Task: estimate the MACE-MPA-0 (machine-learned potential) result for Ni$_2$Si$_3$ (P$\bar{4}$c2).
Answer: cell volume per atom 12.6 Å³ per atom

Q: What does rigid-ion Morse (force field) give for perovskite ScCrO$_3$ (remark: not the ground state)?
A: The cell volume per atom is 10.4 Å³ per atom.

Q: What does DFT (PBEsol) give for CaZnO2 (Pnma)?
A: The cell volume per atom is 11.8 Å³ per atom.

Q: What does r2SCAN meta-GGA give for AuAlSe$_2$ (C2/m)?
A: The cell volume per atom is 22.9 Å³ per atom.